Within RPBE, KTlBr₂ (space group P-3m1) is found to have a formation energy of -1.37 eV atom⁻¹.

Within DFT-LDA, W3MoSe6Te2 (space group P3m1) (+1.5% biaxial strain in the (0001) plane) is found to have a conduction-band effective mass of 0.57 m_0.

Zr₂N₂O (space group I4/mmm) (P = 1.5 GPa) was studied in PET-MAD-S 1.6 (machine-learned potential), where its lowest optical-branch frequency at the BZ center (negative for an imaginary mode) equals 151.7 cm-1.

zinc silicon nitride (space group P-6m2) was studied in LDA (VWN), where its density of electronic states g(E) within roughly 0.2 eV on either side of the Fermi level equals 0.390 states/eV per atom.